{"compound": "SrRh₂Zn", "space_group": "R-3m", "method": "PBEsol", "wavenumber of the lowest-lying optical phonon at the Brillouin zone centre (negative if imaginary) [1/cm]": 49.62}
{"compound": "Sn₅Si₂Ge₇", "space_group": "R3m", "system": "neutral germanium monovacancy (site 2 of 7), relative to the pure elements, supercell of 42 atoms", "method": "HSE06", "remark": "doubtful: it includes the strain energy of another functional's geometry", "formation enthalpy [eV]": 0.75}